| formula | symmetry | case | functional | remark | result |
|---|---|---|---|---|---|
| periclase (MgO) | - | Mn(Mg), ground-state structure at each charge state q | DD-r2SCAN | the supercell may bias an open shell's anisotropy; not checked against measurements | diagonal component of the isotropic elastic dipole tensor, P_11 = P_22 = P_33 (charge state +2, E_F at VBM, positive for lattice expansion) 0.2 eV |
| W | Im-3m | Rh on W's site | r2SCAN | the same calculation in PBEsol missed its lab check | isotropic elastic dipole (positive for lattice expansion) -3.2 eV |
| face-centered cubic Rh | - | Pd(Rh) | PBEsol | this method missed its lab check | isotropic elastic dipole (positive for lattice expansion) 1.9 eV |
| zinc-blende InP | F-43m | Ti(In), ground-state structure at each charge state q | r2SCAN | - | diagonal component of the isotropic elastic dipole tensor, P_11 = P_22 = P_33 (charge state +1, E_F at VBM, positive for lattice expansion) -2.6 eV |
| CaF2-type CoSi2 | - | Al(Si) | r2SCAN | not checked against measurements | isotropic elastic dipole (positive for lattice expansion) 3.9 eV |
| face-centered cubic Al | - | F(i), lowest-energy state along the hop path | r2SCAN | the same calculation in PBEsol missed its lab check | isotropic elastic dipole (positive for lattice expansion) 7.8 eV |
| diamond-cubic Ge | - | Mg(Ge), ground-state structure at each charge state q | DD-r2SCAN | - | diagonal component of the isotropic elastic dipole tensor, P_11 = P_22 = P_33 (charge state -2, E_F at VBM, positive for lattice expansion) 5.6 eV |
| CaF2-type NiSi2 | - | Be(Ni) | r2SCAN | not checked against measurements | isotropic elastic dipole (positive for lattice expansion) 1.6 eV |
| Au | Fm-3m | Sc on Au's site | RPBE | the same calculation in PBEsol missed its lab check | isotropic elastic dipole (positive for lattice expansion) 1.3 eV |
| B2 RuAl | - | Pt(Ru) | RPBE | not checked against measurements | isotropic elastic dipole (positive for lattice expansion) 1.3 eV |
| diamond cubic Si | - | Ti(i), lowest-energy state along the hop path | r2SCAN | this method missed its lab check | diagonal component of the isotropic elastic dipole tensor, P_11 = P_22 = P_33 (charge state +1, E_F at VBM, positive for lattice expansion) 5.3 eV |
| Ta | Im-3m | Cd on Ta's site | r2SCAN | the same calculation in PBEsol missed its lab check | isotropic elastic dipole (positive for lattice expansion) 2.1 eV |
| C | Fd-3m | Al on C's site, in its lowest form at each charge | r2SCAN | - | diagonal component of the isotropic elastic dipole tensor, P_11 = P_22 = P_33 (charge state -1, E_F at VBM, positive for lattice expansion) 29.0 eV |
| zinc-blende GaAs | - | P(Ga), ground-state structure at each charge state q | r2SCAN | - | diagonal component of the isotropic elastic dipole tensor, P_11 = P_22 = P_33 (charge state +2, E_F at VBM, positive for lattice expansion) 0.8 eV |
| rock-salt TiN | - | Ag(Ti) | PBEsol | not checked against measurements | isotropic elastic dipole (positive for lattice expansion) 11.1 eV |
| 3C-SiC | F-43m | interstitial B, in the lowest form on its migration path | PBEsol | not checked against measurements | diagonal component of the isotropic elastic dipole tensor, P_11 = P_22 = P_33 (charge state +3, E_F at VBM, positive for lattice expansion) 2.8 eV |
| B2 NiAl | Pm-3m | Ni(Al) | PBEsol | not checked against measurements | isotropic elastic dipole (positive for lattice expansion) -3.4 eV |
| FeSi-type CoSi | - | As(Si) | PBEsol | a doubtful electronic state; not checked against measurements | isotropic elastic dipole (positive for lattice expansion) 4.3 eV |
| rock-salt ZrN | - | Ir(Zr) | RPBE | not checked against measurements | isotropic elastic dipole (positive for lattice expansion) -3.6 eV |
| cubic Cu2O | Pn-3m | N(O), ground-state structure at each charge state q | DD-r2SCAN | not checked against measurements | diagonal component of the isotropic elastic dipole tensor, P_11 = P_22 = P_33 (charge state -1, E_F at VBM, positive for lattice expansion) -1.7 eV |
| face-centered cubic Co | - | V(Co) | RPBE | this method missed its lab check | isotropic elastic dipole (positive for lattice expansion) -4.0 eV |
| L12 Al3Sc | Pm-3m | Mn on Sc's site | PBEsol | not checked against measurements | isotropic elastic dipole (positive for lattice expansion) -4.8 eV |
| bcc Nb | - | Pd(Nb) | RPBE | the same calculation in PBEsol missed its lab check | isotropic elastic dipole (positive for lattice expansion) -3.7 eV |
| cubic TiC | - | F(C) | r2SCAN | not checked against measurements | isotropic elastic dipole (positive for lattice expansion) 4.8 eV |